Computed values

When BaZn$_2$Ge$_2$ (P4/nmm) is calculated with DFT-r2SCAN, the interband part of Im ε(ω) at a photon energy of 0.5 eV is 37, the interband part of Im ε(ω) at a photon energy of 0.75 eV is 21, the interband part of Im ε(ω) at a photon energy of 1 eV is 12, the interband part of Im ε(ω) at a photon energy of 1.25 eV is 7.4, the interband part of Im ε(ω) at a photon energy of 1.5 eV is 7.8 and the interband part of Im ε(ω) at a photon energy of 2 eV is 18.